Simulation summary

| formula | symmetry | case | theory | result |
|---|---|---|---|---|
| monoclinic ZrLi2Na2O4 | C2/m, no. 12 | - | PBEsol | mean atomic volume 12.0 Å^3/atom |
| rhombohedral SrB2S4 | R-3, no. 148 | - | PBEsol | calculated widest DOS gap near the Fermi level E_F 2.765 eV; calculated ε(lowest unoccupied) − ε(highest occupied) 2.765 eV |
| monoclinic Pd4Ba8Te3S | C2/m, no. 12 | - | PBEsol | mean atomic volume 36.6 Å^3/atom |
| AgBSe2 | P-1 | sheet, 1 layer | r2SCAN+D3(BJ) | conduction-band effective mass 0.54 m₀ |